Relaxed structures from a DFT study of cyclo[CCHCHCHCH] adsorbed on Ir(111) precovered with 3.9 N per nm²

They can include metastable forms and reference structures, such as a clean host or a free molecule. Learned potentials proposed many of the starting structures, and made any amorphous part.

A slab (C5H4Ir96N4), relaxed in rev-vdW-DF2 with the first 64 atoms held:
109
Lattice="10.9144 0 0 -5.4572 9.4522 0 0 0 27.5" pbc="T T F"
Ir 1.364 0.788 6
Ir 4.093 0.788 6
Ir 6.822 0.788 6
Ir 9.55 0.788 6
Ir 0 3.151 6
Ir 2.729 3.151 6
Ir 5.457 3.151 6
Ir 8.186 3.151 6
Ir -1.364 5.514 6
Ir 1.364 5.514 6
Ir 4.093 5.514 6
Ir 6.822 5.514 6
Ir -2.729 7.877 6
Ir 0 7.877 6
Ir 2.729 7.877 6
Ir 5.457 7.877 6
Ir 0 0 8.228
Ir 2.729 0 8.228
Ir 5.457 0 8.228
Ir 8.186 0 8.228
Ir -1.364 2.363 8.228
Ir 1.364 2.363 8.228
Ir 4.093 2.363 8.228
Ir 6.822 2.363 8.228
Ir -2.729 4.726 8.228
Ir 0 4.726 8.228
Ir 2.729 4.726 8.228
Ir 5.457 4.726 8.228
Ir -4.093 7.089 8.228
Ir -1.364 7.089 8.228
Ir 1.364 7.089 8.228
Ir 4.093 7.089 8.228
Ir 0 1.575 10.456
Ir 2.729 1.575 10.456
Ir 5.457 1.575 10.456
Ir 8.186 1.575 10.456
Ir -1.364 3.938 10.456
Ir 1.364 3.938 10.456
Ir 4.093 3.938 10.456
Ir 6.822 3.938 10.456
Ir -2.729 6.301 10.456
Ir 0 6.301 10.456
Ir 2.729 6.301 10.456
Ir 5.457 6.301 10.456
Ir -4.093 8.665 10.456
Ir -1.364 8.665 10.456
Ir 1.364 8.665 10.456
Ir 4.093 8.665 10.456
Ir 1.364 0.788 12.684
Ir 4.093 0.788 12.684
Ir 6.822 0.788 12.684
Ir 9.55 0.788 12.684
Ir 0 3.151 12.684
Ir 2.729 3.151 12.684
Ir 5.457 3.151 12.684
Ir 8.186 3.151 12.684
Ir -1.364 5.514 12.684
Ir 1.364 5.514 12.684
Ir 4.093 5.514 12.684
Ir 6.822 5.514 12.684
Ir -2.729 7.877 12.684
Ir 0 7.877 12.684
Ir 2.729 7.877 12.684
Ir 5.457 7.877 12.684
Ir 8.19 0.001 14.833
Ir 4.089 2.361 14.844
Ir 0.004 0.004 14.918
Ir 5.463 0 14.912
Ir -1.348 2.344 14.916
Ir 1.37 2.363 14.906
Ir 6.814 2.357 14.89
Ir -2.704 4.739 14.923
Ir -0.008 4.719 14.915
Ir 2.726 4.711 14.895
Ir 5.471 4.725 14.914
Ir -4.083 7.094 14.86
Ir -1.365 7.087 14.853
Ir 1.373 7.095 14.915
Ir 4.105 7.102 14.907
Ir -2.72 9.437 14.916
Ir 2.726 1.534 17.129
Ir 5.472 1.578 17.133
Ir 8.16 1.624 17.133
Ir 6.859 3.928 17.059
Ir 1.381 3.994 17.142
Ir 2.751 6.255 17.078
Ir -1.324 8.674 17.135
Ir 1.371 8.663 17.146
Ir 4.106 8.673 17.14
Ir 0.058 1.583 17.195
Ir -1.393 3.92 17.151
Ir 4.111 3.999 17.152
Ir -2.729 6.266 17.231
Ir 0.079 6.299 17.152
Ir 5.414 6.294 17.156
Ir -4.122 8.729 17.166
N 8.199 0.034 18.271
N 4.093 2.378 18.257
N -1.259 7.133 18.295
N 6.732 7.154 18.302
C 0.024 2.787 18.81
C -1.166 3.48 19.314
C 1.185 3.556 19.285
H 2.129 3.067 19.534
H 8.831 2.941 19.555
C -0.7 4.588 20.141
C 0.665 4.636 20.121
H 1.294 5.352 20.649
H -1.361 5.273 20.67

A slab (C5H4Ir96N4), relaxed in rev-vdW-DF2 with the first 64 atoms held:
109
Lattice="10.9144 0 0 -5.4572 9.4522 0 0 0 27.5" pbc="T T F"
Ir 1.364 0.788 6
Ir 4.093 0.788 6
Ir 6.822 0.788 6
Ir 9.55 0.788 6
Ir 0 3.151 6
Ir 2.729 3.151 6
Ir 5.457 3.151 6
Ir 8.186 3.151 6
Ir -1.364 5.514 6
Ir 1.364 5.514 6
Ir 4.093 5.514 6
Ir 6.822 5.514 6
Ir -2.729 7.877 6
Ir 0 7.877 6
Ir 2.729 7.877 6
Ir 5.457 7.877 6
Ir 0 0 8.228
Ir 2.729 0 8.228
Ir 5.457 0 8.228
Ir 8.186 0 8.228
Ir -1.364 2.363 8.228
Ir 1.364 2.363 8.228
Ir 4.093 2.363 8.228
Ir 6.822 2.363 8.228
Ir -2.729 4.726 8.228
Ir 0 4.726 8.228
Ir 2.729 4.726 8.228
Ir 5.457 4.726 8.228
Ir -4.093 7.089 8.228
Ir -1.364 7.089 8.228
Ir 1.364 7.089 8.228
Ir 4.093 7.089 8.228
Ir 0 1.575 10.456
Ir 2.729 1.575 10.456
Ir 5.457 1.575 10.456
Ir 8.186 1.575 10.456
Ir -1.364 3.938 10.456
Ir 1.364 3.938 10.456
Ir 4.093 3.938 10.456
Ir 6.822 3.938 10.456
Ir -2.729 6.301 10.456
Ir 0 6.301 10.456
Ir 2.729 6.301 10.456
Ir 5.457 6.301 10.456
Ir -4.093 8.665 10.456
Ir -1.364 8.665 10.456
Ir 1.364 8.665 10.456
Ir 4.093 8.665 10.456
Ir 1.364 0.788 12.684
Ir 4.093 0.788 12.684
Ir 6.822 0.788 12.684
Ir 9.55 0.788 12.684
Ir 0 3.151 12.684
Ir 2.729 3.151 12.684
Ir 5.457 3.151 12.684
Ir 8.186 3.151 12.684
Ir -1.364 5.514 12.684
Ir 1.364 5.514 12.684
Ir 4.093 5.514 12.684
Ir 6.822 5.514 12.684
Ir -2.729 7.877 12.684
Ir 0 7.877 12.684
Ir 2.729 7.877 12.684
Ir 5.457 7.877 12.684
Ir 8.19 0 14.846
Ir 5.461 4.732 14.849
Ir 0.005 0.001 14.921
Ir 9.557 2.346 14.899
Ir 1.364 2.352 14.907
Ir 4.099 2.36 14.899
Ir 6.819 2.366 14.897
Ir -2.714 4.723 14.923
Ir -0.004 4.715 14.931
Ir 2.73 4.719 14.895
Ir -4.079 7.091 14.919
Ir -1.363 7.09 14.852
Ir 1.365 7.096 14.893
Ir 4.097 7.09 14.915
Ir -2.73 9.445 14.858
Ir -0.006 9.433 14.92
Ir 5.461 1.57 17.049
Ir 2.758 1.615 17.127
Ir 8.164 1.606 17.128
Ir 4.07 3.921 17.146
Ir 6.858 3.922 17.15
Ir -2.714 6.274 17.146
Ir 2.702 6.282 17.061
Ir 1.371 8.649 17.135
Ir 0.005 1.595 17.168
Ir -1.397 3.904 17.151
Ir 1.418 3.967 17.165
Ir 0.066 6.293 17.152
Ir 5.473 6.346 17.154
Ir 4.145 8.638 17.17
Ir -4.143 8.667 17.164
Ir -1.322 8.692 17.231
N 8.199 0.009 18.268
N 2.638 0.071 18.304
N 5.46 4.721 18.266
N -1.348 6.99 18.3
C -0.015 2.759 18.809
C -1.187 3.465 19.326
C 1.163 3.501 19.29
H 2.084 2.974 19.555
H 8.791 2.95 19.551
C 0.664 4.583 20.139
C -0.702 4.556 20.164
H -1.35 5.24 20.709
H 1.306 5.281 20.675

A slab (C5H4Ir96N4), relaxed in rev-vdW-DF2 with the first 64 atoms held:
109
Lattice="10.9144 0 0 -5.4572 9.4522 0 0 0 27.5" pbc="T T F"
Ir 1.364 0.788 6
Ir 4.093 0.788 6
Ir 6.822 0.788 6
Ir 9.55 0.788 6
Ir 0 3.151 6
Ir 2.729 3.151 6
Ir 5.457 3.151 6
Ir 8.186 3.151 6
Ir -1.364 5.514 6
Ir 1.364 5.514 6
Ir 4.093 5.514 6
Ir 6.822 5.514 6
Ir -2.729 7.877 6
Ir 0 7.877 6
Ir 2.729 7.877 6
Ir 5.457 7.877 6
Ir 0 0 8.228
Ir 2.729 0 8.228
Ir 5.457 0 8.228
Ir 8.186 0 8.228
Ir -1.364 2.363 8.228
Ir 1.364 2.363 8.228
Ir 4.093 2.363 8.228
Ir 6.822 2.363 8.228
Ir -2.729 4.726 8.228
Ir 0 4.726 8.228
Ir 2.729 4.726 8.228
Ir 5.457 4.726 8.228
Ir -4.093 7.089 8.228
Ir -1.364 7.089 8.228
Ir 1.364 7.089 8.228
Ir 4.093 7.089 8.228
Ir 0 1.575 10.456
Ir 2.729 1.575 10.456
Ir 5.457 1.575 10.456
Ir 8.186 1.575 10.456
Ir -1.364 3.938 10.456
Ir 1.364 3.938 10.456
Ir 4.093 3.938 10.456
Ir 6.822 3.938 10.456
Ir -2.729 6.301 10.456
Ir 0 6.301 10.456
Ir 2.729 6.301 10.456
Ir 5.457 6.301 10.456
Ir -4.093 8.665 10.456
Ir -1.364 8.665 10.456
Ir 1.364 8.665 10.456
Ir 4.093 8.665 10.456
Ir 1.364 0.788 12.684
Ir 4.093 0.788 12.684
Ir 6.822 0.788 12.684
Ir 9.55 0.788 12.684
Ir 0 3.151 12.684
Ir 2.729 3.151 12.684
Ir 5.457 3.151 12.684
Ir 8.186 3.151 12.684
Ir -1.364 5.514 12.684
Ir 1.364 5.514 12.684
Ir 4.093 5.514 12.684
Ir 6.822 5.514 12.684
Ir -2.729 7.877 12.684
Ir 0 7.877 12.684
Ir 2.729 7.877 12.684
Ir 5.457 7.877 12.684
Ir 1.365 7.094 14.844
Ir 1.365 2.347 14.885
Ir -1.358 2.369 14.898
Ir 4.1 2.359 14.921
Ir 6.827 2.372 14.923
Ir 0.003 4.727 14.912
Ir 2.734 4.729 14.912
Ir 5.471 4.732 14.856
Ir 8.18 4.734 14.857
Ir -4.085 7.081 14.922
Ir -1.352 7.091 14.911
Ir 4.095 7.085 14.898
Ir -5.442 9.444 14.897
Ir 0 9.447 14.852
Ir 2.716 9.437 14.91
Ir -2.727 9.45 14.912
Ir -0.042 1.596 17.137
Ir 2.742 1.625 17.123
Ir 5.475 1.589 17.128
Ir 8.213 1.558 17.051
Ir -1.308 3.915 17.147
Ir 1.373 3.904 17.088
Ir 4.062 3.928 17.147
Ir 0.013 6.267 17.146
Ir 2.749 6.291 17.142
Ir -1.388 8.655 17.143
Ir 4.101 8.671 17.062
Ir 6.832 3.912 17.224
Ir -2.693 6.375 17.16
Ir 5.437 6.385 17.162
Ir -4.083 8.649 17.224
Ir 1.423 8.691 17.258
N 5.364 0.048 18.312
N -2.614 4.796 18.285
N 5.371 4.81 18.291
N 1.373 6.978 18.325
C 1.348 0.47 18.803
C 0.157 1.195 19.272
C 2.512 1.256 19.251
H 10.157 0.67 19.557
H 3.445 0.773 19.551
C 0.625 2.366 20.017
C 1.993 2.405 19.999
H -0.037 3.083 20.501
H 2.625 3.154 20.475
